Computed values

* Ga0.75In0.25N (P63mc), randomly substituted solid solution: r2SCAN average In–N bond length 2.13 Å, average Ga–N bond length 1.96 Å
* SnSrTeO6 (P312), Sn(Te): HSE06 double acceptor level (−2/−1) above Ev 2.10 eV, double acceptor level (−2/−1) below Ec 2.50 eV